DFT results

- monoclinic VNbO5 (space group P21/c), interstitial H: the study of a defect (r2SCAN+rVV10, against HSE06's band edges) ΔE_form(H_i, q = +1, EF = E_VBM) for a H2 gas reservoir -2.84 eV